Simulation summary

Measurements on Nb2O5 (orthorhombic, Pbam) find a band gap of 3.5 eV. Within r²SCAN, Nb2O5 (C2) is found to have a computed least direct gap of 2.91 eV.
Within r²SCAN, CuSeO<sub>4</sub> (copper(II) selenate) (P2<sub>1</sub>/m, no. 11) is found to have a computed least direct gap of 1.27 eV.
Within r²SCAN, MgCoBO<sub>4</sub> (Pnma, no. 62) is found to have a computed least direct gap of 2.16 eV.
TlBr<sub>3</sub>Cl (P1, no. 1) was studied in r2SCAN+rVV10, where its computed least direct gap equals 1.38 eV and its computed band gap with spin-orbit coupling equals 1.32 eV.